HSE06, with r2SCAN's spin-orbit correction run on cubic HfO2, wavelength: 213, thickness: 1200, diameter: 40, bias: 3, gap: HSE06, bands: semilocal finished: calculated photodiode band gap = 5.41 eV
r2SCAN+rVV10 run on Ag1 Pt1 Sn2 Tm1 Zr1 (R3m, no. 160) finished: energy relative to competing phases = 55 meV per atom
r2SCANh run on Cs1 Ge3 Hf4 O16 Rb3 (P1, no. 1) finished: calculated band gap = 4.65 eV
HSE06 hybrid DFT run on AgCuCdSiTe4 (I-4) finished: calculated band gap = 1.17 eV